First-principles data

SCAN run on Pb2SnSr (P4/mmm) (remark: doubtful: it includes the strain energy of another functional's geometry) finished: mixing enthalpy with respect to Pm-3m SrPb3 and Pm-3m SrSn3 = 7.733 meV/atom